Computed values

At the MACE-MPA-0 (machine-learned potential) level, Bi1 Ge1 Na1 Te3 in No. 156 shows a softest optical mode frequency at q = 0 (negative if unstable) of 43.93 cm⁻¹.

At the rigid-ion Morse (force field) level, the (001) face of barium titanium oxide BaTiO₃ in No. 11 (t_film = 6.3 Å) shows a surface energy of 0.43 J m⁻².